Simulation summary

Crystal & Symmetry & System & Functional & Computed band gap [eV] & measured \\
\hline
Ag2CdGeTe2Se2 & C2, No. 5 & +1.5% biaxial strain in the (100) plane, other dimensions held & HSE06 & 0.67 & - \\
Ca2LaN2 (calcium lanthanum nitride) & C2/m, No. 12 & - & HSE12s & 0.00 & - \\
Sc3AuGa2 & P4/mmm & - & HSE06 & 0.00 & - \\
Zr-Ta-Ag compound ZrTaAg & P4/nmm, No. 129 & - & MS2 & 0.00 & - \\
Sr-Ir-Ni compound SrIrNi & Imma, No. 74 & - & PBEsol+DMFT & 0.00 & - \\
Ag2PbO2 (silver lead oxide) & C2/c, No. 15 & -2.4% biaxial strain in the (010) plane & r2SCAN+rVV10 & 1.33 & - \\
ordered SnSe1.5S0.5 & Fmm2, No. 42 & - & HISS & 0.00 & - \\
ZrSi2 (zirconium silicide) & Cmmm, No. 65 & - & mBEEF & 0.00 & ZrSi2 (phase not stated): band gap = 0 eV (metallic, no gap) \\
Mg2Al2Te4Se & P-3m1 & +1% uniaxial strain along [1-100], other dimensions held & HSE06+D3 & 1.54 & - \\
MoZnAl2 & I-4m2 & - & PBEsol & 0.00 & - \\
CaLaAsS & R3m, No. 160 & - & HISS & 1.45 & - \\
Ca6AgAuAl4 & I4/mmm & - & HSEsol & 0.00 & - \\